Calculated properties

Within harmonic transition-state theory on rev-vdW-DF2, the reaction Ir(EtCp)* + O* → Ir(cyclo[C(CHCH3)CHCHCHCH])* + OH* on Ir(211) (remark: this method missed its lab check on barriers) is found to have a log10 of the forward rate constant in s⁻¹ (200 °C, per site at unit coverages) of 1.5, a log10 of the forward rate constant in s⁻¹ (300 °C, per site at unit coverages) of 3.7, a log10 of the forward rate constant in s⁻¹ (400 °C, per site at unit coverages) of 5.2 and a log10 of the backward rate constant in s⁻¹ (300 °C, per site at unit coverages) of -1.4.

an antipolar Pbca ZrO₂ (100) slab in vacuum (6 cation layers) (hkl for a 10.1 × 5.3 × 5.1 Å cell, ε_biax = +1.5%, bare) was studied in r2SCAN on r2SCAN+rVV10 geometries (remark: not checked against measurements), where its surface energy (mean of both faces, relative to the equally strained crystal) equals 1.79 J/m2, its energy relative to the bulk monoclinic (P21/c) phase without strain equals 565.8 meV per cation, its energy of the equally strained crystal that it was cut from relative to the bulk monoclinic (P21/c) phase without strain equals 53.7 meV per cation and its magnitude of the difference between its faces' vacuum levels equals 0.00 eV.

Within r2SCAN+rVV10, the reaction H2(g) + Cl* → H* + HCl(g) (exchange with a surface group; the two bonds swap partners) at a surface Si atom on otherwise H-covered 4H-SiC(0001) (H* on an Si next to the site, 0.98 nm² cell) is found to have a H-Si distance at the transition state (a bond that the reaction forms) of 1.75 Å, a H-Cl distance at the transition state (a bond that the reaction forms) of 1.63 Å, a H-H distance at the transition state (a bond that the reaction breaks) of 0.90 Å, a Si-Cl distance at the transition state (a bond that the reaction breaks) of 2.75 Å and a lower bound on the transition state's imaginary frequency of 635 cm-1.

Within PBEsol on HSE06 geometries, the Al-N pair (Al(Ga)–N(O)) in InGaZnO₄ (IGZO) (P2/m) (Ga/Zn row ordering, +2 charge state, spin-1/2, at the oxygen site with 2 Ga and 2 Zn neighbors at 1.99 Å on average, near-Cs symmetry) is found to have a net spin on all the Al atoms of 0.00 electrons, a net spin on all the Ga atoms of 0.00 electrons, a net spin on all the In atoms of 0.00 electrons, a net spin on all the N atoms of 0.46 electrons, a net spin on all the O atoms of 0.45 electrons and a net spin on all the Zn atoms of 0.10 electrons.

Within DFT (LDA), rutile-structured TiO₂ with 1 calcium substituted for titanium and 2 interstitially incorporated hydrogen per 8 formula units (most stable of the configurations tested, unstressed, monoclinic Cm, axes as in ideal rutile with a ≤ b) (remark: not checked against measurements; undoped rutile TiO2 comes out much too soft; includes local shifts around the defects) is found to have a mean polar displacement of Ti along a of 0.037 Å, a mean polar displacement of Ti along b of 0.016 Å, a mean polar displacement of Ti along c of 0.000 Å and an ionic polarization from formal charges of 7.3 μC/cm².

Within hybrid DFT (HSE06), F on O's site next to a vacancy of N in Si2N2O (Cmc21) (charge -1, spin 1/2, about C1 symmetry, nucleus: O with 2 Si at 1.63 to 1.64 Å, 4.39 Å from the atom with the most spin) is found to have a net p spin on the atom (in its PAW sphere) of 0.004 electrons.

The band of the antisymmetric C-H stretch of CH3 bonded to N (the lower in wavenumber of 2 such; 9 modes per cell) at the reacting site after the step Ge-H* + Hf(NMe2)4 → Ge-Hf(NMe2)3* + HNMe2 on Ge(100)-(2×1):H with one H bonded to each Ge of every dimer (supercell cross-section 1.3 nm²) was studied in DFT-PBEsol (remark: not checked against measurements; the product may have lower forms; rough, from few k-points), where its infrared intensity (per cell, summed over both in-plane directions) equals 430 km/mol.

Within rev-vdW-DF2//r2SCAN+rVV10, the reaction HfI4 → HfI4* (between the inhibitors) at a full inhibitor layer of acetylacetone (enol) (bound by Hacac → C5H7O2* + ½ H2; 2.7 per nm²) on clean Cu(111) (simulation cell cross-section 1.48 nm²) (remark: not checked against measurements; the inhibitors move aside, over an unknown barrier; the top may be a constrained point on the way into the layer) is found to have a transition-state energy (relative to the separated reactants) of -0.16 eV and an activation barrier (from the adsorbed state) of 0.28 eV.

Within DFT (r2SCAN), GaAs (space group F-43m) doped with Sn to 1.4×10²¹ cm⁻³ (6.25% substitution of Ga) (periodically doped with neutral impurities, r2SCAN cell parameters from before doping, excluding SOC) (remark: not checked against measurements) is found to have a Fermi level above the conduction band edge (undoped host with as many electrons in rigid bands) of 0.879 eV and a density of states at the Fermi level (undoped host with as many electrons in rigid bands) of 7.6e+21 per eV per cm³.

Al(CH₃)F(a) → Al(CH₃)(a) + F(a) on IrAl(110)-Al/Ir was studied in RPBE//rev-vdW-DF2, where its activation barrier from the adsorbed reactant equals 0.81 eV.

CoSi₂ (cobalt disilicide) (Fm3̄m) (C1 (fluorite) structure, fully relaxed tensile deformation in the [221] direction) was studied in RPBE (remark: the structure may change to another form before the highest stress), where its true tensile stress (at 17.5% tensile strain) equals 22.5 GPa, its true tensile stress (at 20% tensile strain) equals 25.0 GPa, its true tensile stress (at 22.5% tensile strain) equals 26.7 GPa, its true tensile stress (at 25% tensile strain) equals 27.5 GPa, its true tensile stress (at 27.5% tensile strain) equals 27.5 GPa and its true tensile stress (at 28.7% tensile strain) equals 27.3 GPa.

Within r2SCAN+rVV10, the reaction Si-N + NH3 → Si-NH2 + H-N of one molecule with one Si-N bond in Si₃N₄ in non-crystalline form (single reaction site picked for a low TS: breaking bond 1.8 Å, first shell of attacked Si 4 N, first shell of leaving N 3 Si, angles to the bond at leaving atom 114° and 115°) (remark: barely checked against measurements; a learned potential made the glass; other bonds change too; probably about 0.2 eV too low, to judge by coupled cluster on molecules; includes the molecule's move from another atom, where it may react more easily; the attacked bond doesn't fully break) is found to have an activation barrier (from the molecule's lowest state beside the bond) of 1.65 eV.

Within DFT (r2SCAN), layered hexagonal phase of Al₀.₆₇Sc₀.₃₃N with a gallium cation fraction of 16.7%, constrained to stay flat (epitaxially strained to the (0001) plane of the wurtzite phase at +2% biaxial strain, single Al₂₄Sc₁₆Ga₈N₄₈ SQS) (remark: not checked against measurements) is found to have a lattice constant a of 3.338 Å and a lattice constant c of 4.490 Å.

The reaction NH2(surface) + HCl(g) → Cl(surface) + NH3(g) on AlN(0001), with NH2 on three in four of the top Al atoms and NH3 on the rest, after replacing 9.0 NH2 per nm² by Cl (1.00 nm² cell) was studied in HSE06//r2SCAN+rVV10 (remark: not checked against measurements; the polar slab has an unscreened field), where its mean reaction energy (from zero up to this coverage) equals -0.70 eV and its mean reaction energy (from 6.0 per nm² up to this coverage) equals -0.27 eV.

Within scalar-relativistic ωB97M-V, an isolated neutral Xe–Os atom pair (lowest electronic state found, relative to the separated-atom limit) (remark: not checked against measurements) is found to have an interaction energy (0.9 Å apart) of 517.1 eV, an interaction energy (1 Å apart) of 329.8 eV and an interaction energy (1.1 Å apart) of 213.6 eV.

the reaction NH* + O* → OH* + N* on N/Ti-terminated TiN(100) was studied in harmonic transition-state theory on optB88-vdW//rev-vdW-DF2 (remark: the same calculation in rev-vdW-DF2 missed its lab check on barriers), where its log10 of the forward rate constant in s⁻¹ (200 °C, per site at unit coverages) equals -1.9, its log10 of the forward rate constant in s⁻¹ (300 °C, per site at unit coverages) equals 0.5, its log10 of the forward rate constant in s⁻¹ (400 °C, per site at unit coverages) equals 2.1 and its log10 of the backward rate constant in s⁻¹ (300 °C, per site at unit coverages) equals 10.4.